Calculations on the sulfur–oxygen complex (S_C–O_C) in 4H-SiC (4H polytype, charge +1, spin 1/2, on the hexagonal site of C and the hexagonal site of C, about C1 symmetry, nucleus: Si with 1 O at 1.87 Å, 2 C at 1.88 to 1.89 Å, 1 Si at 2.39 Å and 1 S at 2.48 Å, 3.1 Å from the atom with the most spin) with PBEsol on HSE06 geometries (remark: probably depends on the cell's size; sensitive to the k-mesh) yield a net spin on the atom (in its Voronoi cell) of 0.043 electrons. Calculations on a manganese atom occupying a gallium lattice site in zincblende GaAs (charge 0, spin 2, about C3v symmetry, nucleus: Ga with 4 As at 2.45 to 2.46 Å, 4.0 Å from the atom with the most spin, mean of 3 alike) with HSE06 yield a net spin on the atom (in its Voronoi cell) of 0.002 electrons, a net s spin on the atom (in its PAW sphere) of 0.004 electrons, a net p spin on the atom (in its PAW sphere) of -0.003 electrons and a net d spin on the atom (in its PAW sphere) of -0.002 electrons. Calculations on the hydrogen–niobium complex (Hᵢ–Nb_Zr) in monoclinic ZrO₂ (P2₁/c) (charge +1, spin 1/2, about C1 symmetry, nucleus: Zr with 7 O at 2.05 to 2.26 Å, 3.41 Å from the atom with the most spin) with HSE06 yield a net spin on the atom (in its Voronoi cell) of 0.007 electrons, a net s spin on the atom (in its PAW sphere) of 0.002 electrons and a net d spin on the atom (in its PAW sphere) of 0.005 electrons. Calculations on the lithium–platinum complex (Liᵢ–Pt_Si) in diamond cubic Si (charge -1, spin 1, about Cs symmetry, nucleus: Si with 1 Pt at 2.33 Å, 3 Si at 2.34 to 2.35 Å and 1 Li at 2.63 Å, 2.33 Å from the atom with the most spin) with PBEsol on HSE06 geometries (remark: the ground state is unsure; sensitive to the k-mesh) yield a net spin on the atom (in its Voronoi cell) of 0.089 electrons. With HSE06, we obtain for C on O's site next to Lu on Hf's site in monoclinic HfO2 (P21/c) (charge 0, spin 1/2, on the O site with 3 Hf at a mean 2.08 Å, about C1 symmetry, nucleus: Lu with 6 O at 2.15 to 2.33 Å, part of the defect, 2.86 Å from the atom with the most spin) a net spin on the atom (in its Voronoi cell) of 0.001 electrons and a net f spin on the atom (in its PAW sphere) of 0.001 electrons. Calculations on a rhodium atom occupying a hafnium lattice site in HfZrO₄ (Pc) (polar orthorhombic phase, Hf and Zr in alternate (001) planes, charge 0, spin 1/2, about C1 symmetry, nucleus: Rh with 6 O at 1.94 to 2.09 Å, part of the defect and with the most spin) with PBEsol on HSE06 geometries yield a net spin on the atom (in its Voronoi cell) of 0.611 electrons.